Calculations on the (0 1 0) surface of CrIr5 [Cmmm] (11.4 Å film) with r²SCAN yield a DOS near EF (about ±0.2 eV) of 0.928 states/eV per atom, a spin polarization near the Fermi level of 17.95 % and a maximum atom-resolved spin moment of 2.208 μB.
Calculations on MgCd3STe3 [R3m] with HSE06 yield a calculated largest gap near EF of 1.341 eV and a calculated energy gap between occupied and unoccupied states of 1.341 eV.
Calculations on the (0001) surface of Zr3NO [R-3] (15.6 Å film) with SOGGA yield a DOS near EF (about ±0.2 eV) of 0.577 states/eV per atom.
With LDA, we obtain for Pb substituting for As in a sheet of AsP3 (1 in 12) a total spin moment per cell of 1 μB and a maximum atom-resolved spin moment of 0.192 μB.
With r²SCAN, we obtain for the (0 0 1) surface of ScHfNi [Pnma] (11.4 Å film) a surface formation energy of 1.83 J m⁻².
Calculations on a Zr-on-Sr substitution in tetragonal perovskite SrRuO3 [I4/mcm] (1 in 8) with PET-OMat-S (machine-learned potential) yield a substitutional energy of -0.89 eV.
With HSE06, we obtain for the (001) surface of ZrMoSi [Pnma] (16.3 Å film) a calculated bandgap energy of 0.00 eV.
Calculations on neutral antisite Sc on the Ga sublattice in Sc2Ga2GeO8 [C2/m] (26-atom cell, from the pure elements) with PBEsol yield a formation energy E_f of -3.99 eV.
With MS0, we obtain for the (1 1 0) surface of V2MoCr [Fm-3m] (8.4 Å film) a DOS near EF (about ±0.2 eV) of 1.055 states/eV per atom.
Calculations on a thin (001)-oriented layer of Sr3Au2Ge2 (about 14 Å thick (on the ordered crystal's own axes), with Ba for the outermost Sr) with PBEsol yield a DOS near EF (about ±0.2 eV) of 0.889 states/eV per atom.
Calculations on neutral H at an interstitial site in MgZn6O7 [R3] (28-atom cell) with SCAN yield a calculated largest gap near EF of 1.360 eV and a calculated energy gap between occupied and unoccupied states of 0.000 eV.
Calculations on a neutral Cu interstitial in CdZn3Te4 [R3m] (32-atom cell) with LDA yield a calculated largest gap near EF of 0.632 eV and a calculated energy gap between occupied and unoccupied states of 0.000 eV.